Compound & System & Theory & Remark & Binding energy of the Ru 3d5/2 photoemission line (zero at the Fermi level, calibrated using one measured line) [eV] & XPS chemical shift of Ru 3d5/2 from the substrate component [eV] \\
\hline
adsorbate-free Ru(0001) & surface Ru atom (bonded to 9 Ru, and to N of the adsorbate; 0.1 Å above the adsorbate-free surface's top heavy atom) beside intact adsorbed HNMe2, adsorbed at a surface density of 0.99 × 10¹⁴ per cm² & PBEsol ΔSCF on r2SCAN+rVV10 geometries & its lab check passed, but had no case like this & 279.86 & -0.14 \\